r2SCAN run on Sc4AsSe3 (space group Cmmm) finished: D(E) averaged from about 0.2 eV below to about 0.2 eV above EF = 0.488 states/eV per atom